Calculated properties

| formula | space group | functional | remark | result |
|---|---|---|---|---|
| orthorhombic SmTiO3 | Pnma | r2SCAN+U | without LO-TO splitting | maximum zone-center phonon frequency (no LO-TO splitting) 648 cm^-1 |
| orthorhombic CoFeO(PO4) | Pnma | r2SCAN+U and HSE06 | - | static k value 10 |
| monoclinic CsOH·3H2O | P21/c | r2SCAN+rVV10 | - | specific isochoric heat capacity cv at T = 298 K 0.687 kJ/(kg K) |
| hexagonal DyCd2 | P6/mmm | DFT-r2SCAN | - | Tc (μ* = 0.10, no 4f moments) 2.3 K; Tc (μ* = 0.16, no 4f moments) 1.1 K |
| monoclinic TaSbO5 | C2/c | DFT-HSE06 | - | ε∞ 4.25; index of refraction 2.06; optical anisotropy Δn 0.169; sub-bandgap reflectance 0.120; electronic dipole polarizability 10.6 Å³ per formula unit |
| YMgGa | P-62m | HSE06+SOC | - | intrinsic thermopower at 300 K with a scattering rate proportional to the density of states 8 μV K⁻¹; intrinsic thermopower at 600 K with a scattering rate proportional to the density of states 14 μV K⁻¹; intrinsic thermopower at 900 K with a scattering rate proportional to the density of states 13 μV K⁻¹ |
| tetragonal CuAlGeTe4 | I-4 | DFT-r2SCAN | signs depend on the cell's orientation | second-harmonic generation coefficient d14 -256 pm/V; second-harmonic generation coefficient d31 -80.7 pm/V |
| orthorhombic Ba2Pb | Pnma | r2SCAN+SOC | The undoped crystal's own electrons and holes change the coefficient by 10 μV/K or more up to 10¹⁸ per cm³ at 300 K, up to 10¹⁹ at 600 K and up to 10²⁰ at 900 K, and the second set's often at heavier doping and lower temperature too. Those values, of which some even have their sign reversed, hang on the gap, and on giving electrons and holes the same relaxation time. r2SCAN usually makes a gap too narrow. HSE06 gives these bands a gap of 0.28 eV | intrinsic carrier concentration ni at T = 300 K 3.2e+17 per cm³; intrinsic carrier concentration ni at T = 600 K 6e+18 per cm³; intrinsic carrier concentration ni at T = 900 K 2.8e+19 per cm³ |